First-principles data

wurtzite AlN with Sr on 25% of the cation sites and Sn on 25% of the cation sites, stress-free, one quasi-random Al24Sr12Sn12N48 cell / r²SCAN+rVV10 (remark: the gap is narrow, which makes responses unsure) / effective polar phonon frequency (perpendicular to c) 452 cm-1 / effective polar phonon frequency (along c) 411 cm-1